Simulation summary

Calculations on a surface Si atom (bonded to 2 Si, and to In of the adsorbate; 0.8 Å above the adsorbate-free surface's top heavy atom) beside reacted InMe3 (split into CH3In (on Si) and 2 × CH3 (on Si)) on bare Si(111), with adatoms and rest atoms (2×2) (coverage 0.65 per nm²) with r2SCAN ΔSCF on r2SCAN+rVV10 geometries (remark: its lab check passed, but had no case like this; the real surface's full reconstruction is left out; other products may be lower) yield a Si 2p3/2 binding energy (referenced to the vacuum level of the adsorbate-free surface, calibrated to one measured line) of 103.43 eV, a Si 2p3/2 CLS relative to the substrate component of -0.65 eV, an initial-state contribution to the Si 2p3/2 core-level shift relative to the substrate peak of -0.45 eV and a Si 2p3/2 final-state shift vs. the substrate line of -0.20 eV.